With r²SCAN, we obtain for Y3GaSe2 in C2/m a mean atomic volume of 25 Å3/atom.